Calculated properties

CoBa<sub>2</sub>O<sub>3</sub> in Immm, No. 71 by PET-OMat-S (machine-learned potential) -> volume 18.0 Å³/atom
monoclinic Zn3SSeTe in Cm, +1.12% shear strain between [001] and [010] by DFT (r2SCAN) -> mean nearest-neighbour distance 2.410 angstrom, shortest Se–neighbor distance in the first coordination shell 2.459 angstrom, maximum distance from Se to its first-shell neighbors 2.473 angstrom
Ti<sub>3</sub>NbC<sub>2</sub>Si<sub>2</sub> in Pmm2, No. 25 by HISS -> volume 13.6 Å³/atom
IrNbSi in F-43m, No. 216 by PBE0+SOC -> Voigt-Reuss-Hill Poisson ratio ν<sub>VRH</sub> 0.307, longitudinal acoustic velocity (polycrystalline average) 5.964 km/s, transverse wave speed c<sub>T</sub> in a polycrystalline solid 3.145 km/s, Debye temperature from elastic wave velocities 406.6 K
zirconium nitride in R3m, No. 160 by DFT (r2SCAN) -> theoretical E<sub>g</sub> 0.00 eV; vs observed: ZrN (phase not stated): band gap 0 eV (metallic, no gap)
AlCuNiTi in F-43m, No. 216, -1% equibiaxial strain in (001) by HSE12s (remark: without LO-TO splitting) -> ω<sub>max</sub>(Γ) 320 1/cm
KCa2InCl6 in R3 by DFT-PBEsol -> ΔE<sub>f</sub> -2.04 eV atom⁻¹
CN in Pnnm, No. 58, -1.5% equibiaxial strain in (010) by DFT (r2SCAN) -> energy relative to the unstrained structure 9.192 meV/atom, mean in-plane stress (negative in compression) -16.33 GPa